Calculated properties

* InGa3N4 in Cm, +1% biaxial strain in the (100) plane, other dimensions held: LDA hole mass (harmonic mean over directions) 0.259 m_e
* Ca2SnTiO6 (calcium tin titanium oxide) in Pmm2: r2SCAN hole mass (harmonic mean over directions) 1.544 m_e, shear modulus (Hill average) 54.76 GPa, Young's modulus (Hill average) 144.4 GPa, Poisson's ratio (Hill average) 0.319, longitudinal speed of sound in a polycrystal 6.725 km/s
* magnesium titanate in I4/mcm: PBE+U (remark: doubtful) hole mass (harmonic mean over directions) 0.718 m_e
* Mg2HfSnO6 (magnesium hafnium tin oxide) in P4/mmm: PBE hole mass (harmonic mean over directions) 1.662 m_e
* LiBiV4O12 (lithium bismuth vanadium oxide) in P-1, pressure: 10 GPa: PBEsol hole mass (harmonic mean over directions) 0.774 m_e
* LiFeHf2O6 in Amm2: LAK (remark: not the ground state; doubtful) hole mass (harmonic mean over directions) 1.852 m_e
* Sn3Se5S, freestanding sheet: revTPSS hole mass (harmonic mean over directions) 0.408 m_e
* monoclinic ZrO2 in P21/c, -1.6% biaxial strain in the (010) plane: PBEsol hole mass (harmonic mean over directions) 1.395 m_e, energy relative to the unstrained cell 4.499 meV/atom, mean in-plane stress, positive in tension -3.800 GPa